Computed values

formula & case & theory & remark & ionisation energy (face with the higher vacuum level) [eV] & ionisation energy (face with the lower vacuum level) [eV] & electron affinity (face with the higher vacuum level) [eV] & electron affinity (face with the lower vacuum level) [eV] & calculated band gap (counting any surface states) [eV] \\
\hline
freestanding (111)-oriented film of cubic HfO$_2$ (P$\bar{4}$3m, 5 cation layers thick) & in-plane lattice relaxed, with areas as cut, bare, held to its symmetry & r²SCAN+rVV10 & not checked against measurements; keeps its phase only while its symmetry is held; the k-mesh can miss a band edge & 7.54 & 6.95 & 2.97 & 2.38 & 4.56 \\